interstitial H near the SiO2/4H-SiC interfaces on both polar faces (model 3), 1.7 Å into the 4H-SiC from interface 1, the Si face, (0001), of 4H-SiC against SiO2, bonded to 1 C at charge +1, bonded to 3 Si at charge -1; DFT-r2SCAN (remark: one site in one model; the same calculation in HSE06 missed its lab check); +1/-1 trap level above the valence band edge of 4H-SiC: 1.57 eV